Computed values

Pt2Ag5, (100) thin film, ≈9-Å-thick layer, film plane {310} in the underlying cubic frame, outermost Ag exchanged for Au / DFT-r2SCAN / workfunction: 5.2 eV
tetragonal TaRu5Si4 (110) surface (P4/mmm), film thickness 6.2 Å / vdW-DF-C09 / workfunction: 4.7 eV
Ti2BN (Cmcm), (001) surface, 4.5 Å film / DFT-PBEsol / workfunction: 3.5 eV
Mg2InN, (11-20) thin film, thickness t ≈ 8 Å (ordered-cell indices), Al substitution at the outermost In sites / DFT-HSE06 / workfunction: 3.9 eV
orthorhombic Y2GeAs (001) surface (Cmcm), film thickness 7.9 Å / mBEEF / workfunction: 3.4 eV
HfPt2Si2 (I4/mmm), (100) surface, 5.9 Å film / vdW-DF-C09 / workfunction: 4.6 eV
orthorhombic Pd5NiGeSi2 (010) surface (Amm2), film thickness 16.9 Å / DFT-r2SCAN / workfunction: 4.7 eV
tetragonal Zr4PtGa (101) surface (P4/mcc), film thickness 8.4 Å / DFT-PBEsol / workfunction: 3.8 eV
tetragonal HfTi3Pd2 (110) surface (P4mm), film thickness 4.4 Å / DFT-PBEsol / workfunction: 4.2 eV
orthorhombic Pd3Te2 (010) surface (Ibam), film thickness 21.9 Å / r2SCAN+SOC / workfunction: 4.7 eV
HfNbSnS6 (P312), sheet, 1 layer / WC / workfunction: 5.8 eV
NbMo, (110) thin film, approximately 9 Å thick, with Ta on the outermost Nb sites / DFT-HSE06 / workfunction: 4.7 eV
Ta4Co5, (100) film, about 12 Å thick ({110} on the underlying cubic axes), with Rh for the outermost Co / v2-sregTM / workfunction: 4.3 eV
YWN2 (Pnma), (001) surface, 5.2 Å film / rev-vdW-DF2 / workfunction: 4.6 eV
trigonal V4Cr2Mn3 (10-10) surface (P-3m1), film thickness 13.9 Å / DFT-r2SCAN / workfunction: 4.2 eV
tetragonal Ti2NbCN2 (100) surface (I4mm), film thickness 7.6 Å / DFT-HSE06 / workfunction: 3.1 eV
monoclinic Pd2Ag5 (001) surface (C2/c), film thickness 3.7 Å / DFT-r2SCAN / workfunction: 4.2 eV
HgSnBi2, (11-20) film, about 9 Å thick ({110} on the underlying cubic axes), with Cd for the outermost Hg / DFT-PBEsol / workfunction: 4.3 eV
W2Mo3S2Se8, Bi_{Mo} (site 3 of 3) in a sheet, 1-in-6 replacement / DFT-HSE06 (remark: doubtful: a missing or small moment may come from starting with too little spin, or none) / workfunction: 5.0 eV
tetragonal Sc8InS4 (101) surface (I4/m), film thickness 3.4 Å / DFT-PBEsol / workfunction: 3.2 eV
rhombohedral Ir3Co2 (10-11) surface (R-3m), film thickness 9.2 Å / DFT-PBEsol / workfunction: 5.1 eV
orthorhombic Ba3Ga2Ge2 (010) surface (Immm), film thickness 7.5 Å / DFT-r2SCAN / workfunction: 3.2 eV
tetragonal VSiSb (100) surface (P4/nmm), film thickness 8.8 Å / DFT (LDA) / workfunction: 4.7 eV
CaMnIrGe2 (I-4m2), (100) surface, 8.0 Å film / DFT-PBEsol / workfunction: 3.9 eV